{"compound": "NbMoSn₄", "space_group": "I4/mcm", "method": "r2SCAN meta-GGA", "magnitude of the spin contribution to the niobium magnetic moment in the presence of SOC [μ_B]": 0.69, "magnitude of the spin contribution to the molybdenum magnetic moment in the presence of SOC [μ_B]": 0.16}
{"compound": "Rb2CrU2S6", "space_group": "C2/m", "method": "r²SCAN+rVV10", "magnitude of the spin contribution to the chromium magnetic moment in the presence of SOC [μ_B]": 3.36, "magnitude of the spin contribution to the uranium magnetic moment in the presence of SOC [μ_B]": 1.86, "total spin magnetization with SOC [μB per formula unit]": 7.77}
{"compound": "GdPtCrO6", "space_group": "P-31c", "method": "r2SCAN meta-GGA", "magnitude of the spin contribution to the gadolinium magnetic moment in the presence of SOC [μ_B]": 6.84, "magnitude of the spin contribution to the chromium magnetic moment in the presence of SOC [μ_B]": 1.41, "total spin magnetization with SOC [μB per formula unit]": 8.03}
{"compound": "Mo₂NiPt₈", "space_group": "C2/m", "method": "r2SCAN meta-GGA", "magnitude of the spin contribution to the nickel magnetic moment in the presence of SOC [μ_B]": 0.90, "total spin magnetization with SOC [μB per formula unit]": 1.08}
{"compound": "NaNpO₂(AsO₄)", "space_group": "P1̄", "method": "r2SCAN meta-GGA", "magnitude of the spin contribution to the neptunium magnetic moment in the presence of SOC [μ_B]": 0.74, "total spin magnetization with SOC [μB per formula unit]": 0.93}
{"compound": "RbNpSnTe₃", "space_group": "P2₁/m", "method": "r²SCAN+rVV10", "magnitude of the spin contribution to the neptunium magnetic moment in the presence of SOC [μ_B]": 3.70, "total spin magnetization with SOC [μB per formula unit]": 3.88}
{"compound": "PbGdF₅", "space_group": "C2/c", "method": "r2SCAN meta-GGA", "magnitude of the spin contribution to the gadolinium magnetic moment in the presence of SOC [μ_B]": 6.84, "total spin magnetization with SOC [μB per formula unit]": 6.97}
{"compound": "Tl₅CrBr₈", "space_group": "Cmmm", "method": "r²SCAN+U+rVV10", "magnitude of the spin contribution to the chromium magnetic moment in the presence of SOC [μ_B]": 2.90}
{"compound": "TiCoIrZn", "space_group": "F4̄3m", "method": "r2SCAN meta-GGA", "magnitude of the spin contribution to the cobalt magnetic moment in the presence of SOC [μ_B]": 1.16}
{"compound": "Hf₂Cr₄Ge₅", "space_group": "Ibam", "method": "r2SCAN meta-GGA", "magnitude of the spin contribution to the chromium magnetic moment in the presence of SOC [μ_B]": 2.79}
{"compound": "Y₂MnIr₄Ga₃", "space_group": "P4̄m2", "method": "r2SCAN meta-GGA", "magnitude of the spin contribution to the manganese magnetic moment in the presence of SOC [μ_B]": 3.61}
{"compound": "Hf₂MnFe", "space_group": "P4/mmm", "method": "r2SCAN meta-GGA", "magnitude of the spin contribution to the hafnium magnetic moment in the presence of SOC [μ_B]": 0.47, "magnitude of the spin contribution to the manganese magnetic moment in the presence of SOC [μ_B]": 3.17, "magnitude of the spin contribution to the iron magnetic moment in the presence of SOC [μ_B]": 2.10, "total spin magnetization with SOC [μB per formula unit]": 3.37}
{"compound": "CePa₂Pu₃N₆", "space_group": "C2/m", "method": "r2SCAN meta-GGA", "magnitude of the spin contribution to the cerium magnetic moment in the presence of SOC [μ_B]": 0.34, "magnitude of the spin contribution to the plutonium magnetic moment in the presence of SOC [μ_B]": 4.22, "total spin magnetization with SOC [μB per formula unit]": 14.90}
{"compound": "Zr₃Co₂PtAl₃", "space_group": "P6̄2m", "method": "r2SCAN meta-GGA", "magnitude of the spin contribution to the cobalt magnetic moment in the presence of SOC [μ_B]": 1.11}
{"compound": "WPt6In", "space_group": "P4/mmm", "method": "r2SCAN meta-GGA", "magnitude of the spin contribution to the tungsten magnetic moment in the presence of SOC [μ_B]": 0.32, "total spin magnetization with SOC [μB per formula unit]": 0.50}
{"compound": "Ni₃Pt₁₃", "space_group": "Amm2", "method": "r2SCAN meta-GGA", "magnitude of the spin contribution to the nickel magnetic moment in the presence of SOC [μ_B]": 1.08, "magnitude of the spin contribution to the platinum magnetic moment in the presence of SOC [μ_B]": 0.20, "total spin magnetization with SOC [μB per formula unit]": 5.56}